DFT results

Task: estimate the DFT-PBEsol result for a neutral Ti vacancy (VTi) (15-fold site) in monoclinic FeTi10Sb5 (space group C2) (calculated in a cell of 32 atoms).
Answer: density of states within about 0.4 eV of the Fermi energy 1.034 states/eV per atom and maximum local spin moment 0.000 μB

Q: What does DFT-PBEsol give for a (001) slab of monoclinic SnNaF2Br (space group P2_1/m) (slab thickness = 7.7 Å)?
A: The VBM depth below vacuum is 5.6 eV.

Q: What does DFT (LDA) give for a (111)-oriented film of Mn3Sb (approx. thickness 9 Å, Rh instead of the outermost Mn)?
A: The magnetization M is 0.8 μ_B/atom.

Q: What does DFT-PBEsol give for a neutral Ag vacancy (VAg) (site 1 of 2) in tetragonal Ag3Pd12Rh (space group P4/mmm) (32-atom host supercell, chemical potentials taken from the elemental phases)?
A: The formation energy is 1.7 eV.

Q: What does DFT-r2SCAN give for Pb substituting for P (4-fold site) in Sr2Zn2P3 (space group P-1) (1 in 12)?
A: The substitutional energy is 2.5 eV.

Q: What does DFT-r2SCAN give for trigonal PbSi5Ge6 (space group P3m1)?
A: The cell parameter a is 3.976 Å and the c is 19.97 Å.

Task: estimate the DFT-PBEsol result for a (010) slab of monoclinic YBa2S3 (space group C2/m) (slab thickness = 18.9 Å).
Answer: vacuum work function 2.6 eV

Task: estimate the HISS result for a (11-20) film of SrRh2Zn (about 11 Å thick (on the ordered crystal's own axes), with Ir for the outermost Rh).
Answer: density of states within about 0.2 eV of the Fermi energy 0.438 states/eV per atom